DFT results

r2SCAN with HSE06 band edges run on film of Ni3Zn on a-SiO2 (remark: a learned potential made the glass; doubtful) finished: barrier height ΦBp = 5.078 eV
r2SCAN with HSE06 band edges run on Al3Nb on amorphous SiO2 (remark: a learned potential made the glass; doubtful) finished: barrier height ΦBp = 5.373 eV
r2SCAN with HSE06 band edges run on Sn3Ni on amorphous HfO2 (remark: a learned potential made the glass; doubtful) finished: barrier height ΦBp = 3.654 eV
r2SCAN with HSE06 band edges run on largely disordered Ca3Ni on amorphous HfO2 (remark: a learned potential made the glass; doubtful) finished: barrier height ΦBp = 4.572 eV